Computed values

At the r²SCAN+rVV10 shifted to the HSE06 gap level, Ca5As4 in Cmce shows a long-wavelength refractive index of 2.95, a high-frequency dielectric constant ε_∞ of 8.70, a refractive index n (λ = 589 nm) of 3.27, a Δn (long-wavelength limit) of 0.086, an optical anisotropy Δn (589 nm) of 0.082 and an E_onset (direct absorption, α = 1/μm) of 1.31 eV. At the r²SCAN shifted to the HSE06 gap level, SrBiO3 in R3 shows a long-wavelength refractive index of 2.11, a high-frequency dielectric constant ε_∞ of 4.47, a refractive index n (λ = 589 nm) of 2.24, a Δn (long-wavelength limit) of 0.128, an optical anisotropy Δn (589 nm) of 0.187 and an Abbe's number of 8.4. According to r²SCAN+U shifted to the HSE06 gap, NiCuF5 in Immm, No. 71 has a long-wavelength refractive index of 1.95, a high-frequency dielectric constant ε_∞ of 3.78, a refractive index n (λ = 589 nm) of 2.21, a Δn (long-wavelength limit) of 0.272, an optical anisotropy Δn (589 nm) of 0.523 and an E_onset (direct absorption, α = 1/μm) of 2.75 eV. According to r²SCAN shifted to the HSE06 gap, ZnCa2PN in P21/m, No. 11 has a long-wavelength refractive index of 2.65, a high-frequency dielectric constant ε_∞ of 7.01, a refractive index n (λ = 589 nm) of 2.95, a Δn (long-wavelength limit) of 0.232, an optical anisotropy Δn (589 nm) of 0.354 and an E_onset (direct absorption, α = 1/μm) of 2.42 eV. At the r²SCAN+rVV10 shifted to the HSE06 gap level, BiSb3Te3S3 in Cm, No. 8 shows a long-wavelength refractive index of 4.38, a high-frequency dielectric constant ε_∞ of 19.2, a refractive index n (λ = 589 nm) of 5.72, a Δn (long-wavelength limit) of 0.433, an optical anisotropy Δn (589 nm) of 0.899 and an E_onset (direct absorption, α = 1/μm) of 1.08 eV. According to r²SCAN shifted to the HSE06 gap, Ca3BeON2 in P4/mmm has a long-wavelength refractive index of 2.12, a high-frequency dielectric constant ε_∞ of 4.51, a refractive index n (λ = 589 nm) of 2.23, a Δn (long-wavelength limit) of 0.183, an optical anisotropy Δn (589 nm) of 0.237 and an E_onset (direct absorption, α = 1/μm) of 3.01 eV. According to r²SCAN shifted to the HSE06 gap, Mg2AlO5B in Pbam, No. 55 has a long-wavelength refractive index of 1.67, a high-frequency dielectric constant ε_∞ of 2.79, a refractive index n (λ = 589 nm) of 1.68, a Δn (long-wavelength limit) of 0.029, an optical anisotropy Δn (589 nm) of 0.030 and an Abbe's number of 80. According to r²SCAN+rVV10 shifted to the HSE06 gap, Cs3Sm3ZrS8 in R-3m has a long-wavelength refractive index of 2.22, a high-frequency dielectric constant ε_∞ of 4.91, a refractive index n (λ = 589 nm) of 2.36, a Δn (long-wavelength limit) of 0.123, an optical anisotropy Δn (589 nm) of 0.167 and an E_onset (direct absorption, α = 1/μm) of 3.11 eV.